Calculated properties

Q: What does MEAM (force field) give for CrCo (Pnma)?
A: The cell volume per atom is 11 A^3/atom.